DFT results

the reaction cyclo[C(C(C)(CH))CHCHC(CH2)CHCH]* → cyclo[C(CC)CHCHC(CH2)CHCH]* + CH* on Ru(0001) by optB88-vdW//rev-vdW-DF2 (remark: not checked against measurements) => ΔrE for separately adsorbed species -0.14 eV